With r2SCAN+rVV10, we obtain for LiYbBi (P63mc) a mean Bader charge (Li) of 0.85 e, a mean Bader charge (Yb) of 1.28 e and a mean Bader charge (Bi) of -2.12 e. Calculations on tetragonal CeAcSbO2 (I4mm, No. 107) with r2SCAN yield a net moment of 0.00 μB/atom. With r2SCAN+U, we obtain for PbCu3V2O8Cl2 (Ibam) a field gradient Vzz (Pb) of 7.06 ×10²¹ V/m², a field gradient's asymmetry (Pb) of 0.28, a field gradient Vzz (V) of 1.97 ×10²¹ V/m², a field gradient's asymmetry (V) of 0.40, a quadrupole coupling size (V) of 2.48 MHz and a highest NQR line (V) of 0.523 MHz. With r2SCAN, we obtain for tetragonal Ca5MgIn4 (P4/mmm, No. 123) an interband ε2 (0.5 eV) of 52, an interband ε2 (0.75 eV) of 25, an interband ε2 (1 eV) of 17, an interband ε2 (1.25 eV) of 17, an interband ε2 (1.5 eV) of 16 and an interband ε2 (2 eV) of 12. With r2SCAN+rVV10, we obtain for trigonal ordered W0.25Mo0.75Te1.5Se0.5 (P3m1, No. 156) a distance to the next valence band of 0.10 eV. Calculations on monoclinic C13H18N2O (P2_1, No. 4) with r2SCAN+rVV10 yield an electron density of states mass of 7.7 m_e, an effective density of conduction states at 300 K of 5.3e+20 per cm³, a distance to the next conduction band of 0.01 eV, a hole mass of 11 m_e, a hole density of states mass of 12 m_e and an effective density of valence states at 300 K of 1.1e+21 per cm³. Calculations on SrPdAgGe2 (I-4m2) with r2SCAN (remark: metallic, and in good metals electrons carry most of the heat) yield an electronic thermal conductivity by Wiedemann Franz at 300 K of 37 W/(m K), a bulk over shear modulus of 2.29, a longitudinal sound speed of 4.20 km/s, a transverse sound speed of 2.21 km/s, a mean sound speed of 2.47 km/s, a Debye temperature of 268 K and a minimum lattice thermal conductivity of 0.64 W/(m K). With r2SCAN+rVV10, we obtain for orthorhombic Rb2CmCl5 (Pnma, No. 62) a nearest neighbours (Cm–Cl) of 2.72 Å and a nearest neighbours (Rb–Cl) of 3.22 Å.